{"formula": "YInSe3", "sg": "Pnma, no. 62", "xc": "r2SCAN", "remark": "without LO-TO splitting", "highest zone-center phonon frequency [cm-1]": 217}
{"formula": "Cu4Hg2SiGeS8", "sg": "Pm, no. 6", "case": "uniaxial [100] strain of -0.5%", "xc": "r2SCAN", "remark": "without LO-TO splitting", "highest zone-center phonon frequency [cm-1]": 502}
{"formula": "Ga3Al2N4P", "sg": "R3m, no. 160", "case": "biaxially strained by +0.5% in the (10-10) plane", "xc": "r2SCAN", "remark": "without LO-TO splitting", "highest zone-center phonon frequency [cm-1]": 745}
{"formula": "Hg5SeTe4", "sg": "Imm2, no. 44", "xc": "r2SCAN", "remark": "without LO-TO splitting", "highest zone-center phonon frequency [cm-1]": 157}
{"formula": "Ba2TlInBr5Cl", "sg": "P1, no. 1", "case": "in the unit cell of Sr2TlInBr5Cl", "xc": "r2SCAN", "remark": "without LO-TO splitting", "highest zone-center phonon frequency [cm-1]": 201}
{"formula": "InAl2PAs2", "sg": "Imm2", "xc": "r2SCAN", "remark": "without LO-TO splitting", "highest zone-center phonon frequency [cm-1]": 430}
{"formula": "FrBiCl6", "sg": "R-3, no. 148", "xc": "PET-MAD-S 1.6 (machine-learned potential)", "remark": "without LO-TO splitting", "highest zone-center phonon frequency [cm-1]": 294}
{"formula": "Zn2Ga2O5", "sg": "R3m, no. 160", "xc": "MACE-MPA-0 (machine-learned potential)", "remark": "without LO-TO splitting", "highest zone-center phonon frequency [cm-1]": 622}
{"formula": "TaAgCo2", "sg": "P4/mmm, no. 123", "xc": "PET-OMat-S (machine-learned potential)", "remark": "without LO-TO splitting", "highest zone-center phonon frequency [cm-1]": 237}
{"formula": "ZrGeSb", "sg": "P4/nmm", "case": "+2% uniaxial strain along [001]", "xc": "HSE06", "remark": "without LO-TO splitting", "highest zone-center phonon frequency [cm-1]": 209}
{"formula": "In3Al2N2As3", "sg": "R3m, no. 160", "xc": "MACE-MPA-0 (machine-learned potential)", "remark": "without LO-TO splitting", "highest zone-center phonon frequency [cm-1]": 663}
{"formula": "Sc2GeSb2Te7", "sg": "P-3m1, no. 164", "xc": "LDA", "remark": "without LO-TO splitting", "highest zone-center phonon frequency [cm-1]": 241}